- clean W(110), reaction [C4H9S]* + Hf(NEtMe)4 → NEtMe* + [C4H9S]Hf(NEtMe)3 (Hf(NEtMe)4 = tetrakis(ethylmethylamido)hafnium) at a full inhibitor layer of butanethiol (bound by BuSH → C4H9S* + ½ H2; 6.1 per nm²), 1.48 nm² cell, gas at 10 Pa: transition-state theory on r²SCAN+rVV10 (remark: not checked against measurements; an inhibitor lifts off the surface, over an unknown barrier; from a constrained structure, not a true saddle; with estimated vibrations) log10 A (s⁻¹), reaction from the adsorbed state, 250 °C 9.4, common logarithm of the forward reaction rate coefficient (per second, from the adsorbed state) at 250 °C -80.9
- amorphous HfO$_{2}$ with 6.7 OH per 100 Å² of surface, reaction Hf(NEtMe)4 → HfC12H32N4(H)* (in which the surface's O-H bond parts, with what it took from the surface in brackets; Hf(NEtMe)4 = tetrakis(ethylmethylamido)hafnium) at a full inhibitor layer of bis(dimethylamino)dimethylsilane (bound by SiMe2(NMe2)2 + H* → SiC4H12N* + C2H7N; 1.7 per nm²), 1.19 nm² cell, gas at 10 Pa: transition-state theory on r²SCAN+rVV10 (remark: not checked against measurements; a product has no bond to the surface, and might desorb; one patch of a glass that a learned potential made; the product can fall back, so it assumes a further step that takes 1 s; with estimated vibrations) log10(r$_{net}$ / s⁻¹) per site at 150 °C, competing reactions neglected -11.5, log10(r$_{net}$ / s⁻¹) per site at 250 °C, competing reactions neglected -12.8, log10(r$_{net}$ / s⁻¹) per site at 350 °C, competing reactions neglected -13.7
- pristine (100) surface of TiN, bis(acetylacetonato)dicarbonylruthenium adsorbed, 1.78 nm² cell, gas at 10 Pa: transition-state theory on r²SCAN+rVV10 (remark: not checked against measurements; the adsorbed molecule has a nearly broken bond) log10(θ) at adsorption-desorption equilibrium for the intact molecule, 250 °C, reactions ignored 0.0
- amorphous SiO2 with 4.1 OH per nm², reaction [C4H12NSi]* + RuCpEt(CO)2 → [C4H12NSi]Ru(C5H5)Et(CO)* + CO (RuCpEt(CO)2 = dicarbonyl(cyclopentadienyl)(ethyl)ruthenium) at a full inhibitor layer of bis(dimethylamino)dimethylsilane (bound by SiMe2(NMe2)2 + H* → SiC4H12N* + C2H7N; 2.1 per nm²), less one molecule per cell,, 1.45 nm² cell: rev-vdW-DF2//r²SCAN+rVV10 (remark: not checked against measurements; one patch of a glass that a learned potential made; the reference layer relaxed to a lower form; the slab has a lower form) ΔE, separated reactants → adsorbed products 1.25 eV, reaction energy from the separated reactants to the separated products 1.43 eV
- clean Ru(0001), bis(ethylcyclopentadienyl)ruthenium adsorbed on a full inhibitor layer of phenol (bound by phenol → C6H5O* + ½ H2; 2.5 per nm²), 1.57 nm² cell: transition-state theory on r²SCAN+rVV10 (remark: not checked against measurements; with estimated vibrations) E$_{a}$(molecular desorption, 250 °C) in the Arrhenius rate law 0.84 eV, log₁₀ of the Arrhenius prefactor for desorption of the intact molecule, in s⁻¹, at 250 °C 18.2, log10 k$_{des}$ (k$_{des}$ in s⁻¹) for desorption of the intact molecule at 150 °C 8.2, log10 k$_{des}$ (k$_{des}$ in s⁻¹) for desorption of the intact molecule at 250 °C 10.1, log10 k$_{des}$ (k$_{des}$ in s⁻¹) for desorption of the intact molecule at 350 °C 11.4
- clean Cu(111), tricarbonyl(trimethylenemethane)ruthenium adsorbed on a full inhibitor layer of isopropanol (bound by iPrOH → C3H7O* + ½ H2; 3.4 per nm²), less one molecule per cell,, 1.48 nm² cell: r²SCAN+rVV10 (remark: it binds more strongly between the inhibitors; the inhibitors move aside, over an unknown barrier) d(C_ads–Cu_surf), shortest 1.96 Å, height of the precursor's Ru relative to the undisturbed layer's topmost non-H atom -0.7 Å, total Bader charge of the adsorbed molecule -0.75 e